* (0001)-oriented beta-Si3N4 with surface concentrations of 6.0 NH2/nm2 and 6.0 NH/nm2, reaction N-H* + Ge(OEt)4 → N-Ge(OEt)3* + EtOH (first ligand exchange), 1.50 nm² cell: HSE06-D3(BJ)//r2SCAN+rVV10 with a ωB97M-V cluster correction (remark: not checked against measurements) ΔE_ads of the pre-reaction complex (negative when bound) -0.90 eV, overall reaction energy ΔE (isolated reactants → isolated products) -0.56 eV, energy change on going from infinitely separated reactants to surface-bound products, before any desorb -0.91 eV, energy of desorption of the volatile reaction product 0.34 eV
* a-GaZnO (Ga:Zn = 5:1), O atom (bonded to 3 Ga at 1.94 to 1.97 Å), defect-free, quenched sample 6: HSE06 on r2SCAN geometries (remark: such values missed their lab check; a learned potential made the glass) ¹⁷O quadrupole coupling constant (C_Q) 3.24 MHz
* fluorine replacing O at the (101) twin boundary in monoclinic HfO2, substituting on the most compressed O site, charge +1, one solute atom per 0.82 nm²: r2SCAN meta-GGA (remark: not checked against measurements; no finite-size charge correction) bulk-to-segregation-site energy difference for the solute, substitutional in bulk HfO2 as reference (negative = exothermic segregation) 0.58 eV
* Mo in Im-3m, ordered alloy with Se on 1 of 16 Mo sites, neutral Mo15Se cell of symmetry Pm-3m, in tension along [100], other stresses relaxed: r2SCAN meta-GGA transverse strain along [010] at 1% tensile strain -0.3 %, transverse strain along [010] at 2.5% tensile strain -0.7 %, transverse strain along [010] at 5% tensile strain -1.5 %, transverse strain along [010] at 7.5% tensile strain -2.1 %, transverse strain along [010] at 10% tensile strain -2.9 %, transverse strain along [010] at 12.5% tensile strain -3.7 %
* amorphous Ga-Zn oxide (Ga:Zn = 1:5), O atom (bonded to 1 Ga and 3 Zn; 3.43 Å from the defect) at interstitial H (charge -1; as a hydroxyl; nearest metals Zn at 2.2 Å, Zn at 2.4 Å, Zn at 2.4 Å, Zn at 2.4 Å and Zn at 2.8 Å): HSE06 on r2SCAN geometries (remark: such values missed their lab check; a learned potential made the glass; it may ionize in a larger cell; metals trap two of the electrons, and in HSE06 such forms are almost never as stable as charge +1; includes a lasting rearrangement of the glass) ¹⁷O quadrupole coupling constant (C_Q) -2.81 MHz
* monoclinic ZrO2, Zr-site Nb complexed with O-site N, in its lowest form at each charge: r2SCAN meta-GGA (remark: the supercell may bias an open shell's anisotropy; not checked against measurements) strain derivative of the defect formation energy, dE_f/dε, for biaxial tension in the (001) plane, q = -1, EF at the VBM -4 meV/%, strain coefficient of the formation energy for uniaxial stress along [100], tension positive, charge state q = -1, EF = VBM -40 meV/%
* a-InGaO (In:Ga = 1:1), In atom (bonded to 5 O; 3.45 Å from the defect) at an O vacancy holding one H (charge +1; as H on metal; the missing O was bonded to 1 In and 2 Ga; nearest metals Ga at 1.9 Å, Ga at 1.9 Å, In at 2.4 Å, In at 3.4 Å and Ga at 3.5 Å): r2SCAN meta-GGA (remark: such values missed their lab check, which had only other elements; a learned potential made the glass) ¹¹⁵In quadrupolar coupling constant C_Q 155 MHz, asymmetry ηQ of the quadrupole coupling tensor 0.37
* GaAs(110) surface carrying 8.9 adsorbed oxygen atoms per nm², with no adsorbates beforehand, reaction 1/2 O2(g) → O(surface), 1.35 nm² cell: HSE06//r2SCAN+rVV10 (remark: r2SCAN+rVV10 missed its lab check on metals; a rebuilt layer, which a real surface needn't reach) mean reaction energy between zero coverage and this coverage -2.39 eV, mean energy of reaction for raising the coverage from 4.4 per nm² to this value -2.37 eV
* non-crystalline In–Ga–Zn oxide with [In]:[Ga]:[Zn] = 4:1:1, O atom (neighbours Zn at 1.96 Å (which has 4 O), In at 2.12 Å (5 O), In at 2.20 Å (6 O), In at 2.24 Å (5 O)), defect-free, quenched sample 5, rearranged to a lower form, 1 eV broadening, energy scale calibrated to ZnO's measured peak: LAK with a full core hole on r2SCAN geometries (remark: such values missed their lab check; a learned potential made the glass) O K-edge absorption onset at a cross section of 0.25 Mb 531.89 eV, centre of gravity of the oxygen K-edge X-ray absorption spectrum over 528–548 eV 538.24 eV, X-ray absorption peak energy Ep (O K edge, 1st of 2 peaks) 533.4 eV, energy of the 2nd of 2 peaks in the O K-edge XANES 537.8 eV
* the reaction Mo((CH3)3CN)2(NH3)* → Mo((CH3)3CNH)((CH3)3CN)(NH2)* on Mo/N-terminated β-Mo2N(001): rev-vdW-DF2 length of the breaking N-H bond in the transition state 1.31 angstrom, nitrogen-hydrogen distance in the activated complex (bond being formed) 1.32 angstrom, magnitude of the imaginary vibrational wavenumber at the saddle point, slab kept rigid 1476 cm⁻¹, net Bader charge of the adsorbate at the transition state -0.77 e, ZPE correction to Ea,fwd -0.14 eV
* amorphous Ta3N5, one N2 molecule: r2SCAN on r2SCAN+rVV10 geometries (remark: not checked against measurements; a learned potential made the glass; for the intact gas, which may also react with the glass) E(host + gas) − E(host) − E(free gas) at the most stable site (median of 5 cells) 1.57 eV
* Ru(0001), with a quarter layer of O in hcp hollows (2×2), C atom (in C8H20N2Si; bonded to 3 H and C; one of 4 alike) of reacted SiH2(NEt2)2 (split into C8H20N2Si (on O and Ru) and 2 × H (on Ru)), coverage 0.57 per nm²: PBEsol ΔSCF on r2SCAN+rVV10 geometries (remark: its lab check passed, but had no case like this; other products may be lower) C 1s core-level binding energy (CLBE, Fermi-level reference, aligned to one measured peak) 284.77 eV